First-principles data

Crystal & Symmetry & System & Method & Remark & Result \\
\hline
Ta(CH$_3$)Cl* on Si-terminated TaSi$_2$(10$\bar{1}$2) & - & - & rev-vdW-DF2 & - & nearest-neighbour Ta_ads–Si_surf distance 2.56 Å; d$_{min}$(Ta_ads-Ta_surf) 2.98 Å; nearest-neighbour C_ads–Ta_surf distance 2.61 Å; nearest-neighbour H_ads–Ta_surf distance 2.21 Å; tantalum–carbon bond length in the adsorbate 2.23 Å; longest intra-adsorbate C-H bond length 1.13 Å \\
SiF* + * → F* + Si* on Ir(111), with * a surface site & - & - & r²SCAN+rVV10//rev-vdW-DF2 & not checked against measurements & ΔE$_{rxn}$ (species adsorbed separately) 2.10 eV \\
clean Cu(111) & - & HfCl4 adsorbed on a full inhibitor layer of diethyl sulfide (bound by Et2S → C4H9S* + ½ H2; 2.7 per nm²), less one molecule per cell,, 1.48 nm² cell & optB88-vdW//r²SCAN+rVV10 & not checked against measurements & energy change on adsorption of the intact molecule (negative if bound) -1.23 eV \\
strontium-doped ZrO$_2$ in the polar Pca2_1 phase, Sr on 6.25% of cation sites with compensating V_O on 3.12% of O sites & - & (001) film at +2% biaxial strain, one quasi-random Zr30Sr2O62 cell & r²SCAN+rVV10 & - & cell volume normalised by the number of cation sites 35.39 Å^3; average anion off-centring along the polar direction, relative to the fluorite sites 0.250 Å; average in-plane stress (positive = tensile, negative = compressive) 7.1 GPa \\
the reaction AlHI2* → AlI2* + H* on Al/Co-terminated CoAl(110) & - & - & harmonic transition-state theory on RPBE//rev-vdW-DF2 & only an estimate, as no saddle converged & log10 of the reactive sticking probability at 300 °C 0.0 \\
LaNiGa & P2$_1$/c & r2SCAN structure, axes a < b < c & LAK + Boltzmann transport with a constant relaxation time & the same calculation in r2SCAN missed its lab check on Hall coefficients for a constant mean free path & directional mean of the ordinary Hall coefficient for ω$_{cτ}$ ≪ 1 at 295 K (R$_H$ < 0 for electrons) 1.77 ×10⁻¹⁰ m³/C \\
GaN (wurtzite), Gd content 16.7% of cation sites & - & (0001) film at -3% biaxial strain, one quasi-random Ga40Gd8N48 cell & DFT-PBEsol & not checked against measurements & thickness-extensional coupling factor squared, k_t² 0.7 % \\
gas-phase dissociative electron attachment e⁻ + Ir(MeCp) → Ir⁻ + MeCp & - & - & r²SCAN-D4//ωB97X-D3(BJ) & not checked against measurements & thermodynamic energy threshold E$_{thr}$ at 0 K 1.40 eV \\
orthorhombic Sb$_2$Se$_3$ & - & substitutional In impurity at the Sb site (In$_{\mathrm{Sb}}$), on the 4c site with 5 Se neighbours at a mean 2.84 Å & r²SCAN+rVV10 & this charge state isn't settled & QTAIM charge of the In atom with the defect in the -2 charge state 0.71 e \\
NO on Al-terminated gamma-TiAl(110) & - & - & RPBE//rev-vdW-DF2 & the same calculation in rev-vdW-DF2 missed its lab check & binding energy to the surface (negative if bound) -2.85 eV; energy of formation from NH$_3$(g), H$_2$O(g) and H$_2$(g) 1.25 eV \\
WSi$_2$ (101) surface & I4/mmm & C11b structure, 17.8 Å slab, relaxed in the 1×1 cell, cut between atomic planes 0.98 Å apart, with Si outermost on both sides, for the W atom 0.96 Å below the outermost atom & DFT-r2SCAN & - & outward displacement from the ideal bulk position -0.08 Å; lateral displacement relative to the bulk-terminated position 0.06 Å; net Bader charge 0.16 e; minimum W-Si distance 2.548 Å \\
zinc-blende InP & - & substitutional Mo impurity at the In site (Mo$_{\mathrm{In}}$), charge +1, 2 unpaired electrons, no free-carrier scattering, 1e20 defects/cm³ & PBEsol (partly with r²SCAN force constants) + T-matrix and Boltzmann transport & the same calculation in r2SCAN missed its lab check on dopants that give free carriers; the defect's scattering is probably a little low; leaves out scattering by the defect's spin or reorientation & lattice thermal conductivity (LTC) at T = 200 K 39.8 W/(m·K); lattice thermal conductivity (LTC) at T = 400 K 20.9 W/(m·K); lattice thermal conductivity (LTC) at T = 600 K 13.6 W/(m·K) \\
bare Ru(0001) & - & band of the in-plane vibration of H bonded to three Ru (4 modes per cell) at the reacting site after the step H2 → H* + H* (H2 dissociates at a bond to H), 1.0 nm² cell & rev-vdW-DF2 & not checked against measurements; the product may have lower forms & IR intensity per cell with the field normal to the surface 0.0 km/mol \\
amorphous oxide with a metal composition of In:Ga:Zn = 3:1:1 & - & O atom (bonded to 1 In and 2 Ga; 2.95 Å from the defect) at an O vacancy (charge 0; the missing O was bonded to 2 In, 1 Ga and 1 Zn; nearest metals In at 1.4 Å, Ga at 1.7 Å, Zn at 2.5 Å, In at 2.5 Å and In at 3.7 Å) & HSE06 on r²SCAN geometries & such values missed their lab check; a learned potential made the glass & ¹⁷O C_Q 5.42 MHz \\
the aqueous cleavage of the Si-N bond of Si(NH2)2(OH)-NHSiH3 (a cluster model of silicon nitride) by OH⁻ with N(CH3)4⁺ & - & 3 further explicit waters, etchant at 1 mol/L, its parts already together, associative path & r²SCAN-D4/SMD//B3LYP-D4 & this method missed its lab check; the change with temperature is unreliable; ωB97M-V's Si-N barriers are far below those from measured etch rates & common logarithm of the transition-state theory (TST) rate per bond per second with 1 molar pre-associated etchant at 80 °C 3.5 \\
electron-impact cracking of MoCl$_2$ gas to MoCl⁺ + Cl + 2e⁻ & - & - & B2GP-PLYP-D3(BJ)//ωB97X-D3(BJ) & not checked against measurements & thermodynamic energy threshold E$_{thr}$ at 0 K 11.99 eV \\
single gas-phase pair of neutral Cd and Xe atoms & - & lowest electronic state found, relative to the separate atoms & scalar-relativistic Hartree-Fock & not checked against measurements & E$_{int}$ at R = 2.4 Å 3.018 eV; E$_{int}$ at R = 2.6 Å 1.880 eV; E$_{int}$ at R = 2.8 Å 1.198 eV; E$_{int}$ at R = 3 Å 0.773 eV; E$_{int}$ at R = 3.25 Å 0.450 eV; E$_{int}$ at R = 3.5 Å 0.261 eV \\
amorphous oxide with a metal composition of In:Ga:Zn = 1:3:2 & - & O atom (bonded to 3 Ga at 1.86 to 1.89 Å), defect-free, quenched sample 1 & r²SCAN with semicore states & such values missed their lab check; a learned potential made the glass & ¹⁷O C_Q 5.65 MHz \\
polar orthorhombic (Pca21) HfO2 with Al on 12.5% of the cation sites and compensating vacancies on 3.12% of the O sites, with the dopants filling adjacent cation planes in turn, normal to the polar phase's a axis & - & stress-free, Hf28Al4O62 cell, uniform polarization reversal with the polar and spacer layers swapping roles & DFT-r2SCAN & the same calculation in r2SCAN+rVV10 missed its lab check; real films switch at far lower fields & forward intrinsic coercive field (maximum-slope estimate from the switching path) 9.5 MV/cm; homogeneous-switching coercive field from the path's steepest slope, backward 8.9 MV/cm \\
gaseous InCl3 & - & name: indium trichloride & binary-encounter-Bethe (BEB) theory on Hartree-Fock orbitals with an ωB97M-V threshold & not checked against measurements & total EI cross section (12 eV) 0.0268 Å²; total EI cross section (15 eV) 1.50 Å²; total EI cross section (20 eV) 4.69 Å²; total EI cross section (30 eV) 8.62 Å²; total EI cross section (50 eV) 11.9 Å²; total EI cross section (70 eV) 12.6 Å² \\
thermal ALD of Al3Sc on Al/Sc-terminated Al3Sc(111) from ScCp2Cl, then Al(CH3)3, then H2 & - & doses: 10 Pa for 2 s then 100 Pa for 10 s then 100 Pa for 10 s, with 5 s purges & a mean-field microkinetic model on r²SCAN+rVV10//rev-vdW-DF2 (worse than guessing on published processes) & this model missed its lab check; the model has no sink for the precursor's carbon, so any that stays limits growth; saturation is unsure, as dense layers rebuild the surface; no growth of Al3Sc, with solid C favoured; that may be false, as this functional puts deposition too far uphill; not yet steady & net Al growth per cycle at 200 °C 0.083 atoms/nm²; net Sc growth per cycle at 200 °C 0.00 atoms/nm² \\
gaseous Al(OEt)3 & - & name: triethoxoaluminium & binary-encounter-Bethe (BEB) theory on Hartree-Fock orbitals with an ωB97M-V threshold & not checked against measurements & peak value of the total electron ionisation cross-section Q$_{ion}$ 22.7 Å²; electron energy at the peak of the ionisation cross section 82 eV \\
methylated amorphous SiO2 (a model of SiOCH), with 2.8 Si-CH3 and 1.4 OH per nm² & - & (diisopropylamino)silane adsorbed, 1.45 nm² cell & r²SCAN+rVV10 & one patch of a glass that a learned potential made; the slab may have a lower form & Δμ$_z$ of the cell on adsorption, with z along the outward normal and positive meaning positive end outward 0.12 e Å; ΔZPE for adsorption 0.06 eV; harmonic adsorption entropy at 250 °C and 1 bar -204 J/(mol K) \\
monoclinic HfO2 & P21/c & La on Hf's site, charge +2, spin 3/2, about C1 symmetry, nucleus: La with 7 O at 2.34 to 2.42 Å, part of the defect, 4.31 Å from the atom with the most spin & DD-PBE0 on HSE06 geometries & a lower, rearranged state exists & net spin within the atom's Voronoi cell 0.040 electrons \\
formation of MoCl$_2$* and N* from MoNCl$_2$* on the Mo/N-terminated β-Mo$_2$N(001) slab & - & - & rev-vdW-DF2 & the saddle has no imaginary mode on a rigid slab; an earlier saddle may be higher & r(Mo···N) of the scissile bond in the transition structure 3.17 Å; net Bader charge on the adsorbate in the activated complex -1.55 e; E$_{ZPE}$(TS) − E$_{ZPE}$(IS) -0.04 eV \\
gas-phase dissociation AsH2(NEtMe)⁻ → AsH2 + NEtMe⁻ & - & - & ωB97M-V//ωB97X-D3(BJ) & not checked against measurements; the ion is at best metastable & ΔE$_{diss}$(0 K) 0.95 eV \\
the reaction RuCl2(CO)2* → RuCl2(CO)* + CO* on Al-terminated RuAl(100) & - & - & harmonic transition-state theory on RPBE//rev-vdW-DF2 & - & 200 °C forward rate constant, log10(k/s⁻¹) 1.8; 300 °C forward rate constant, log10(k/s⁻¹) 4.0; 400 °C forward rate constant, log10(k/s⁻¹) 5.5; log10 of the reverse rate coefficient in s⁻¹ per surface site at 300 °C, for unit coverages of the reacting species 7.4 \\
Cl substituting for Si at the coincidence interface of tetragonal WSi$_2$(110) with N-terminated TiN(111) & - & one solute atom per 0.71 nm², matched at 4:9 surface cells, rotated by 0.2°, TiN strained by 1.2% and 0.4% & RPBE & not checked against measurements; an idealized interface, with no sites tried inside the TiN & ΔE$_{seg}$ for the lowest-energy segregation site, bulk WSi$_2$ substitutional reference (negative = attractive) -2.78 eV \\
isolated Al adatom on the clean (010) surface of NiSi (space group Pnma, shortest axis b) & - & - & rev-vdW-DF2 & the same calculation in r2SCAN+rVV10 missed its lab check on barriers; the thin slab distorts; the surface is metastable, as it has a lower form & ΔE$_{hop}$, easy direction 0.766 eV \\
single gas-phase pair of neutral K and Ba atoms & - & lowest electronic state found, head-on collision, by centre-of-mass energy & scalar-relativistic MP2 & not checked against measurements & closest-approach distance at 1000 eV 0.607 Å; closest-approach distance at 3000 eV 0.4161 Å \\
C11b MoSi$_2$(110)/Cl/C11b MoSi$_2$(110) junction with 2.8 Cl atoms/nm² & - & listed from the bottom up, close-packed rows parallel & DFT-r2SCAN & this method missed its lab check; an idealized interface; the parted faces rebuild; it has moments that may be an artifact & separation energy per unit area at the weakest plane 2.53 J/m² \\
rutile SnO$_2$ & - & substitutional B impurity at the O site (B$_{\mathrm{O}}$) & HSE06 + a hydrogenic model with r²SCAN's band mass & the host's gap may be too narrow & (+3/+2) CTL above the VBM 2.64 eV; (+3/+2) CTL below the CBM 0.22 eV; (+2/+1) CTL above the VBM 2.76 eV; (+2/+1) CTL below the CBM 0.10 eV; (+1/0) CTL above the VBM 2.84 eV; (+1/0) CTL below the CBM 0.03 eV \\